| Formula | Space group | System | Theory | Magnetic moment per atom [Bohr magnetons per atom] |
|---|---|---|---|---|
| NiMg2O3 | Immm, No. 71 | under uniaxial strain of -1% in the [100] direction | PBE0-1/3 | 0.00 |